First-principles data

| formula | space group | system | method | remark | result | experiment |
|---|---|---|---|---|---|---|
| MgLiP | P4/nmm, #129 | - | BEEF-vdW | without LO-TO splitting | maximum zone-center phonon frequency (no LO-TO splitting) 480 cm^-1 | - |
| Ir2CoPdSi2 | P3m1, #156 | ε_biax = -3% in the (0001) plane | HSEsol | - | magnetization M 0.29 μB/atom | - |
| La2Y3LuO9 | P3m1, #156 | -2.4% axial strain in the [0001] direction | GGA-PBEsol | - | E_strain 2.933 meV per atom; σ (uniaxial, tension positive) -2.607 GPa | - |
| AgAuGa2Te8 | P-1, #2 | - | EV93 | - | density of states within about 0.4 eV of the Fermi energy 0.500 states/eV per atom | - |
| HgZn4SeTe4 | Cm | - | Stillinger-Weber (force field) | - | volume 28.1 Å³/atom | - |
| Hf2CrSi6 | C222, #21 | - | BEEF-vdW | - | density of states within about 0.2 eV of the Fermi energy 0.326 states/eV per atom | - |
| Sc4Bi3Se | Cmmm | P2/m order | r²SCAN | - | volume 25.5 Å³/atom | - |
| RbMgAgTe2 | I-4m2, #119 | - | PET-MAD-S 1.6 (machine-learned potential) | without LO-TO splitting | maximum zone-center phonon frequency (no LO-TO splitting) 246 cm^-1 | - |
| LiTaTe2 | P6_3/mmc, #194 | - | GGA-PBEsol | without LO-TO splitting | maximum zone-center phonon frequency (no LO-TO splitting) 348 cm^-1 | - |
| Al3In3Se2S4 | P1 | - | GGA-PBEsol | - | polycrystalline shear modulus in the Voigt-Reuss-Hill approximation 24.53 GPa; E_Hill 59.18 GPa; Voigt-Reuss-Hill Poisson ratio ν_VRH 0.206; polycrystalline longitudinal elastic wave velocity v_l 3.766 km/s; transverse acoustic velocity v_T in polycrystalline form 2.291 km/s | - |
| Ta2V3W | R-3m, #166 | ε_biax = +2% in the (11-20) plane | PET-OMAD-S (machine-learned potential) | - | volume 15.5 Å³/atom | - |
| MgVO3 | Cmcm, #63 | ε_biax = +1.6% in the (100) plane | vdW-DF2 | - | magnetization M 0.20 μB/atom | - |
| ZnGeH6 | R-3, #148 | - | SevenNet-l3i5 (machine-learned potential) | - | bulk modulus B 25 GPa | - |
| ordered PtGe0.5Sn0.5 | Pmmn, #59 | - | GGA-PBEsol | - | volume 18.4 Å³/atom | - |
| SiO2 | Ama2, #40 | - | HSE | - | calculated E_g 7.48 eV | SiO2 (hexagonal, P3121): band gap = 8.9 eV (direct) |
| NbW2Pt2Al4 | C222, #21 | external pressure of 4 GPa | HSE03 | - | density of states within about 0.2 eV of the Fermi energy 0.501 states/eV per atom | - |